Computed values

Compound & Case & Theory & Remark & Result \\
\hline
the reaction SiH3CH3* → CH3* + SiH3* on Si-terminated PtSi(011) (axes b < a < c) precovered with 15.8 Si per nm² & 1.58 nm² cell & r2SCAN+rVV10//rev-vdW-DF2 & the same calculation in rev-vdW-DF2 missed its lab check on clean surfaces' barriers; the search may have missed a lower arrangement of the layer; it binds differently on the clean surface & ΔΔE_TS (covered − clean, each vs. gas phase) 0.73 eV \\
amorphous InGaZnO4 surface with OH at an areal density of 6.9 nm⁻² & N atom (in C12H33HfN4; bonded to H, 2 C and Hf) of reacted Hf(NEtMe)4 (turned into C12H33HfN4 (with H from the slab, on Ga and O)), adsorbate coverage of 0.43 per nm² & PBEsol ΔSCF on r2SCAN+rVV10 geometries & its lab check passed, but had no case like this; one small patch, and a learned potential made the glass; the surface is metastable, as it has a lower form; other products may be lower & N 1s binding energy (referenced to the vacuum level of the adsorbate-free surface, calibrated to one measured line) 404.44 eV \\
ScF3(100) (6-fold coordinated site) & ligand transfer F* + AlCl(CH3)2 → Cl* + AlF(CH3)2, which hands Cl to a top Sc atom (originally bonded to 6 F), 1.62 nm² slab cell & r2SCAN+rVV10 & - & r(Cl-Sc) at the TS, bond formed 2.84 Å; r(Al-F) at the TS, bond formed 1.78 Å; r(Al-Cl) at the TS, bond broken 3.71 Å; r(F-Sc) at the TS, bond broken 2.20 Å; minimum possible magnitude of the TS imaginary frequency 38 cm-1 \\
first reaction intermediate formed when HF breaks the In-P bond of InCl2(H2O)-PH2 (a model cluster for InP) in water & 3 further explicit waters, etchant at 1 mol/L, a path on which the metal first binds the new group; at this point: with the bond whole and no new group other than water on the metal & ωB97M-V/SMD//B3LYP-D4 & - & bond order (Wiberg) of the In–P linkage to the departing fragment 0.50; net atomic charge of the indium centre from intrinsic atomic orbitals 1.23 e; leaving-phosphorus IAO charge 0.22 e \\
Si/Ti-terminated Ti5Si3(0001) with one Si atom 5.1 Å below the surface replaced by Zr & - & rev-vdW-DF2 & this method missed its lab check on pure metals & formation energy of substitutional Zr on the Si site (referenced to the elemental solids) 3.82 eV \\
CHCHCCHC(ads) → CHCCHC(ads) + CH(ads) on Rh(100) & - & r2SCAN+rVV10//rev-vdW-DF2 & the same calculation in rev-vdW-DF2 missed its lab check & activation barrier relative to the adsorbed reactant 1.00 eV \\
amorphous InGaZnO_x (In/Ga/Zn molar ratio 2/3/1) & O atom (bonded to 1 In and 2 Ga; 3.29 Å from the defect) at an O vacancy holding one H (charge +1; as H on metal; the missing O was bonded to 2 In and 2 Ga; nearest metals Ga at 1.9 Å, Ga at 2.4 Å, In at 2.4 Å, In at 2.8 Å and In at 3.4 Å) & HSE06 on r2SCAN geometries & such values missed their lab check; a learned potential made the glass & ¹⁷O QCC (C_Q) 5.74 MHz \\
amorphous oxide of In and Ga in the atomic ratio 3:1 & In atom (bonded to 6 O; 2.61 Å from the defect) at interstitial H (charge -1; as a hydroxyl; nearest metals In at 2.6 Å, In at 2.6 Å, In at 2.9 Å, In at 3.2 Å and In at 3.5 Å) & r2SCAN meta-GGA & such values missed their lab check, which had only other elements; a learned potential made the glass; metals trap two of the electrons, and in HSE06 such forms are almost never as stable as charge +1 & ¹¹⁵In quadrupolar coupling constant C_Q 256 MHz; quadrupole asymmetry parameter η 0.59 \\